Simulation summary

hydroxylated (101) face of α-cristobalite SiO₂ with 4.9 OH nm⁻² present as single silanols, band of the antisymmetric deformation of CH3 bonded to N (mixed with the antisymmetric deformation of CH3 bonded to C; 4 modes per cell) at the reacting site after the step O-H* + Mo(NtBu)2(NMe2)2 → O-Mo(NtBu)2(NMe2)* + HNMe2, 1.6 nm² cell by rev-vdW-DF2 (remark: not checked against measurements; the product may have lower forms) => surface-normal component of the infrared intensity per cell 7.4 km/mol
clean 2×1-reconstructed Si(001) surface, band of the Sn-H stretch of SnH3 bonded to Si (the lower in wavenumber of 2 such; one mode per cell) at the reacting site after the step SnH4(g) → SnH3* + H* (at the two atoms of one dimer (bare Si and bare Si)), 2.4 nm² cell by DFT-PBEsol (remark: not checked against measurements; the product may have lower forms; rough, from few k-points) => in-plane IR intensity per cell (x + y) 420 km/mol